Computed values

Formula, Symmetry, Theory, Result
Au3Ag2Pt, P4mm, PBE, density of states within about 0.4 eV of the Fermi level 0.352 states/eV per atom
ordered GeSe0.5S0.5, Pm, rVV10, elastic Debye temperature 255.7 K